DFT results

1. WMo3O12 (space group Pm), +1.5% uniaxial strain along [100]: PBE+rVV10L hole effective mass (harmonic mean over directions) 1.825 m_0
2. ZrVSi₂ (space group Pmmm): PBE average volume per atom 15.6 Å³ per atom